First-principles data

At the rev-vdW-DF2 level, RuO2 adsorbed on Ru(10-15) (remark: this method missed its lab check on binding energies) shows a harmonic Gibbs free energy of adsorption at 10 Pa and 200 °C of -5.18 eV, a harmonic Gibbs free energy of adsorption at 10 Pa and 300 °C of -4.90 eV and a harmonic Gibbs free energy of adsorption at 10 Pa and 400 °C of -4.63 eV. According to rev-vdW-DF2, the reaction Al(CH₃)₂Br* → Al(CH₃)Br* + CH₃* on Al-terminated γ-TiAl(110) (remark: the saddle has no imaginary mode on a rigid slab) has an Al–C distance in the transition state, breaking bond of 2.43 Å, a net charge on the adsorbate at the saddle point (Bader partitioning) of -1.14 e and a ZPE(TS) − ZPE(reactant state) of 0.00 eV. At the r²SCAN level, an O vacancy holding one H (charge 0; as H on metal; the missing O was bonded to 2 Ga and 1 Zn; nearest metals Ga at 1.9 Å, Ga at 2.0 Å, Ga at 2.5 Å, Zn at 2.5 Å and Zn at 3.1 Å) in amorphous Ga-Zn mixed oxide with a molar Ga-to-Zn ratio of 1:5 (remark: not checked against measurements; a learned potential made the glass; this form is never the stable one in HSE06) shows an rms width of the whole ESR spectrum from In, Ga and H hyperfine coupling of 69.9 mT, an overall ESR hyperfine broadening from In, Ga and H nuclei (standard deviation σ, single dominant nucleus excluded) of 2.0 mT and a normalized participation ratio of the spin density (~150-atom cell) of 0.046. According to B2GP-PLYP-D3(BJ)//ωB97X-D3(BJ), the gas-phase dissociative electron attachment e⁻ + ZnCl(OPh) → ZnCl + OPh⁻ (remark: not checked against measurements) has a thermodynamic threshold (T = 0 K) of 0.69 eV. According to PBEsol, the band of the bend of OH bonded to Si (mixed with the motion of the slab's own bonds; the lower in wavenumber of 2 such; one mode per cell) at the reacting site after the step O-H* + SiH2I2 → O-SiH2I* + HI on α-cristobalite SiO₂(101) surface with 4.9 single silanol groups per nm² (1.6 nm² cell) (remark: such values missed their lab check in r2SCAN+rVV10; the product may have lower forms; less sure, as it couples to atoms that were held) has a harmonic vibrational frequency of 808 1/cm. At the rev-vdW-DF2 level, adsorbed Al(CH₃CH(CH₃)O)I on Al₃Ti(110) with Al termination (remark: this method missed its lab check) shows an energy of formation from Al(s), CH₄(g), H₂O(g), HI(g) and H₂(g) of -1.66 eV. According to PBE0-D3(BJ) on r2SCAN+rVV10 geometries, one H2 molecule in amorphous-phase ZrO₂ (at one cell's bottleneck, in a ring of 4 Zr and 4 O atoms, centred 0.64 Å from the nearest atom of the undisturbed glass, closest contact H to O 1.90 Å) (remark: not checked against measurements; a learned potential made the glass; bonds of the glass change; for the intact gas, which may also react with the glass) has a permeation barrier (highest point on the lowest-barrier path through the glass, relative to the free gas) of 2.01 eV and a diffusion energy barrier ΔE_diff (top of the easiest pathway through the glass, with the lowest-energy site as zero) of 1.80 eV. According to HSE06 ΔSCF, a C atom (bonded to 4 Si at 1.86 to 1.92 Å; 3.1 Å from the defect's centre; 6.4 Å into the 4H-SiC from the interface at the Si face (0001) of 4H-SiC) at Si on C's site (charge +1; spin moment 1 μB; 6.4 Å into the 4H-SiC from the interface at the Si face (0001) of 4H-SiC) in a stack of SiO₂/4H-SiC (polar faces) (remark: atoms' shifts narrowly missed their lab check; one small model of the interface; the mean of any spin-split line; not converged with the cell's size) has a C 1s core-level shift (CLS) referenced to the average binding energy inside the 4H-SiC with the defect absent of 0.56 eV. According to r²SCAN, a Ga atom (bonded to 4 O; 2.98 Å from the defect) at interstitial H (charge -1; as H on metal; nearest metals Zn at 1.7 Å, In at 1.9 Å, Zn at 2.5 Å, Ga at 3.0 Å and In at 3.1 Å) in amorphous In-Ga-Zn-O (In:Ga:Zn = 3:1:1) (remark: not checked against measurements; a learned potential made the glass; usually not the lowest form at this charge; without the cell's charged background, about 0.2 eV higher per unit of positive charge; with the core hole its sign may differ) has an initial-state Ga 1s core-level binding energy shift relative to the Ga average in the defect-free film of -0.15 eV and an initial-state contribution to the Ga 1s binding energy shift, referenced to the same atom with no defect present of -0.20 eV. At the rev-vdW-DF2//r2SCAN+rVV10 level, the etch step *MoOF2 + *F → MoOF3(g) (the Mo is an adatom, and takes F from the terrace) on Mo(110) with 3.6 F per nm² on its terrace (1.12 nm² cell) (remark: not checked against measurements) shows a reaction energy to the adsorbed product in its lowest form found of 0.15 eV. At the RPBE on rescaled rev-vdW-DF2 geometries level, Si-terminated C54-TiSi₂(111) with one Ti atom 4.7 Å below the surface replaced by Hf (axes a < b < c) (remark: the same calculation in rev-vdW-DF2 missed its lab check on pure metals; the clean surface is partly reconstructed) shows a Hf_Ti defect formation energy with chemical potentials from solid Hf and solid Ti of 0.34 eV. According to r²SCAN, an O atom (bonded to 1 Ga and 3 Zn; 2.92 Å from the defect) at interstitial H (charge +1; as a hydroxyl; nearest metals Ga at 2.5 Å, Zn at 2.7 Å, Zn at 2.7 Å, In at 2.8 Å and Zn at 2.8 Å) in a-InGaZnO₄ (cooling rate 3 K/ps) (remark: such values missed their lab check; a learned potential made the glass) has a ¹⁷O QCC (C_Q) of 2.64 MHz and an asymmetry ηQ of the quadrupole coupling tensor of 0.59. According to HSE06 on r2SCAN+rVV10 geometries, vacancy-compensated Ga-doped Pca2₁ Hf₀.₅Zr₀.₅O₂, Ga on 6.25% of cation sites and vacancies on 1.56% of O sites (clamped to the polar phase's (001) plane at +1% biaxial strain, in its own lowest orientation, one quasi-random Hf15Zr15Ga2O63 cell) (remark: not checked against measurements) has an energy relative to the polar orthorhombic Pca2_1 film of -3.9 meV per formula unit. According to PBEsol (partly with r2SCAN force constants) + T-matrix and Boltzmann transport, Mgᵢ in wurtzite GaN (charge +2, no free-carrier scattering, 1e20 defects/cm³, averaged over directions) (remark: the same calculation in r2SCAN missed its lab check on dopants that give free carriers; the defect's scattering is probably a little low) has a κL (300 K, boundary MFP 20 nm) of 13.7 W/(m·K), a κL (300 K, boundary MFP 100 nm) of 27.6 W/(m·K) and a κL (300 K, boundary MFP 1000 nm) of 57.3 W/(m·K). At the HSE06-D3(BJ)//r2SCAN+rVV10 level, the reaction O-[C3H7Cl2Si]* + Hf(NMe2)4 → O-Hf(NMe2)3* + [C3H7Cl2Si]NMe2* (Hf(NMe2)4 = tetrakis(dimethylamido)hafnium) at a full inhibitor layer of trichloro(propyl)silane (bound by Si(nPr)Cl3 + H* → SiC3H7Cl2* + HCl; 2.5 per nm²), less one molecule per cell, on amorphous HfO₂ with 6.7 OH per 100 Å² of surface (1.19 nm² cell) (remark: not checked against measurements; one patch of a glass that a learned potential made) shows a reaction energy to the adsorbed products, relative to the separated reactants of -1.10 eV. At the rev-vdW-DF2 with HSE06 band edges level, Be(Sc) in ordered Sc₀.₁₂₅Al₀.₈₇₅N [Cm, #8] (an ordered alloy, with the pure elements as reservoirs) (remark: not checked against measurements) shows a ΔHf (EF = E_VBM + Eg/2) of 1.38 eV and a favoured charge state with the Fermi energy at the middle of the band gap of -1 e. According to rev-vdW-DF2, an adsorbed chlorine atom on TiSi(210) with Si termination (unit cell with b < c < a) has a shortest Cl–Ti bond length between adsorbate and surface of 2.25 Å. According to transition-state theory on rev-vdW-DF2//r2SCAN+rVV10, the reaction [C5H7O2]* + Hf(NMe2)4 → NMe2* + [C5H7O2]Hf(NMe2)3* (Hf(NMe2)4 = tetrakis(dimethylamido)hafnium) at a full inhibitor layer of acetylacetone (enol) (bound by Hacac → C5H7O2* + ½ H2; 3.4 per nm²) on pristine (100) surface of TiN (1.78 nm² cell, gas at 10 Pa) (remark: not checked against measurements; from a constrained structure, not a true saddle; its electronic state is in doubt; with estimated vibrations) has an Arrhenius activation energy Ea with the adsorbed state as initial state, T = 250 °C of 3.77 eV and a log10 of the rate constant from the adsorbed state in s⁻¹ at 250 °C of -28.5. According to PBE0-D3(BJ), gaseous [In(NEtMe)3]2 has a permanent electric dipole moment of 2.00 D, a highest occupied molecular orbital (HOMO) energy of -5.29 eV, a calculated ε_LUMO − ε_HOMO of 5.01 eV, a zero-point correction of 1739.7 kJ mol⁻¹, a S°(298 K) of 950 J/(mol K) and a harmonic wavenumber of the strongest infrared band of 2971 1/cm. At the RPBE//r2SCAN+rVV10 level, the etch step (*O)(*Si)(*SiH)SiH + H(g) → (*O)(*SiH)SiH2 + *Si• (H• breaking the Si-Si back bond; O inserted in one of its back bonds) on (100) silicon with a 2×1 dimer reconstruction and every dimer atom singly H-terminated (1.18 nm² cell) (remark: not checked against measurements) shows a relative energy of the product (separated reactants = 0) of -1.40 eV. According to r2SCAN-D4/SMD//B3LYP-D4, the aqueous Si-Si cleavage reaction between HCl and the Si(SiH₃)₂(OH)-SiH₃ cluster model of silicon (3 further explicit waters, etchant at 1 mol/L, its parts already together, direct path with no adduct) (remark: this method missed its lab check) has a free energy of activation ΔG_act (25 °C, max. rise from reactants or any prior minimum) of 128.2 kJ mol⁻¹ and a log10 of the Eyring rate constant per bond (s⁻¹) at 25 °C and 1 M preassociated etchant of -9.7. According to a collision-limit estimate on r2SCAN-D4//PBE0-D3(BJ), the gas-phase reaction CuCl(PH3) → CuCl + PH3 (remark: not checked against measurements) has a log10 of an upper bound on the high-pressure rate constant in s⁻¹ at 200 °C of -4.7, a log10 of an upper bound on the high-pressure rate constant in s⁻¹ at 300 °C of -0.9 and a log10 of an upper bound on the high-pressure rate constant in s⁻¹ at 400 °C of 1.8. At the r²SCAN level, body-centered cubic Mg (r2SCAN structure) (remark: the lattice has imaginary phonons at 295 K in one or more functionals) shows a ρλ at constant λ of 9.10 ×10⁻¹⁶ Ω m². At the CCSD(T)//ωB97X-D3(BJ) level, the gas-phase ion-pair formation e⁻ + HfH(vinyl)3 → HfH(vinyl)2⁺ + C2H3⁻ + e⁻ (remark: not checked against measurements) shows a thermodynamic threshold (T = 0 K) of 9.30 eV. According to RPBE//rev-vdW-DF2, the reaction Al(CH3)3* → Al(CH3)2* + CH3* on Al/Ni-terminated NiAl(110) precovered with 1.2 iPr-amd per nm² (1.64 nm² cell, iPr-amd: N,N'-diisopropylacetamidinate) (remark: the saddle has no imaginary mode on a rigid slab; the clean surface's cell may differ in width) has a ΔETS relative to the clean surface (gas-phase reference for both) of 1.35 eV. According to scalar-relativistic MP2, a neutral Sc atom interacting with a neutral La atom in vacuum (lowest electronic state found, classical scattering by the repulsive part of the potential, by centre-of-mass energy) (remark: not checked against measurements; less sure, as one determinant describes the pair poorly) has a transport cross section at 100 eV of 4.72 Å², a transport cross section at 300 eV of 2.87 Å², a transport cross section at 1000 eV of 1.47 Å² and a transport cross section at 3000 eV of 0.755 Å². According to HSE06 + transition-state theory with r2SCAN prefactors, oxygen vacancy in amorphous indium–gallium oxide (In:Ga atomic ratio 1:2) (180-atom sample no. 4) (remark: a learned potential made the glass; not checked against measurements; corrected for the glass's own relaxation) has a log₁₀ Dq (cm² s⁻¹), q = +2, at 100 °C of -17.9, a log₁₀ Dq (cm² s⁻¹), q = +2, at 200 °C of -14.4, a log₁₀ Dq (cm² s⁻¹), q = +2, at 300 °C of -12.2 and a log₁₀ Dq (cm² s⁻¹), q = +2, at 400 °C of -10.7. At the r2SCAN+rVV10 level, WF6 adsorbed on 4H-SiC(0001), with one OH on each top Si atom (coverage 1.02 per nm², intact) (remark: an idealized termination) shows a Bader net charge on the adsorbed molecule or its fragments of -0.01 e and an adsorption-induced vacuum level shift of -0.03 eV. At the rev-vdW-DF2 level, BC on the (111) surface of iridium (remark: this method missed its lab check) shows a formation energy (gas-phase references: BH₃, CH₄, H₂) of 0.27 eV. At the RPBE//r2SCAN+rVV10 level, the reaction ZrH2* + 2 F* → Zr vacancy + ZrH2F2(g) at a top Zr atom (originally bonded to already come out onto the surface, 6.4 Å from its site, and has 6 F) on fluorinated m-ZrO₂(1̄11) with 18.0 F/nm² (in a rebuilt form of the surface, 1.33 nm² cell) (remark: not checked against measurements; includes a rearrangement of the surface; the surface has many rebuilt forms, and lower ones may exist; the surface is metastable, as it has a lower form) shows an etch product desorption energy of 0.36 eV. According to r2SCAN ΔSCF on r2SCAN+rVV10 geometries, a surface Al atom (bonded to 3 O, and to I of the adsorbate; 0.5 Å above the adsorbate-free surface's top heavy atom) beside reacted TiI4 (split into I3Ti (on Al and O) and I (on Al)) on bare α-Al2O3(0001) (coverage 0.73 per nm²) (remark: its lab check passed, but had no case like this; other products may be lower) has an Al 2p3/2 BE shift from the substrate signal of -0.93 eV, a ΔBE_initial(Al 2p3/2) vs. substrate peak of -0.90 eV and a final-state relaxation term in BE(Al 2p3/2) − BE(substrate Al 2p3/2) of -0.03 eV. According to PBEsol, Ta-site Cu impurity at the screw dislocation (b = 1/2⟨111⟩) in Ta [Im3̄m, #229] (Burgers vector 1/2⟨111⟩, line along ⟨111⟩, one defect per 8.5 Å of line) has a nearest-neighbor distance of Cu in the bulk of 2.82 Å and a Lowdin charge of Cu, bulk of 0.68 e.